{"compound": "PtPd3O2Cl4", "space_group": "C2/m", "method": "DFT (r2SCAN)", "mean Pd–neighbor distance (2 nearest neighbors) [Å]": 2.023, "mean Pt–neighbor distance (2 nearest neighbors) [Å]": 2.017}